- Ba₂LaO₂(AsO₄) (space group Amm2): HSE heat of formation -2.57 eV/atom
- Rb₂LiFeO₄ (space group Cmc2₁): r²SCAN+U total magnetic moment per atom 0.38 μB per atom